Simulation summary

- Ti8In [I4/mmm]: SG4 (remark: doubtful: it includes the strain energy of another functional's geometry) energy of formation -0.1 eV/atom
- Zn$_{2}$MgCdS$_{3}$Se [No. 6]: PET-OMat-S (machine-learned potential) energy of formation -0.9 eV/atom
- RbCaVCl6 [P312]: r²SCAN energy of formation -2.1 eV/atom
- ZnTeO3 [Pnma]: HSE energy of formation -1.1 eV/atom; vs lab value: ZnTeO3 (Pbca): formation enthalpy = -717.4 kJ/mol, or -1.487 eV/atom (crystalline)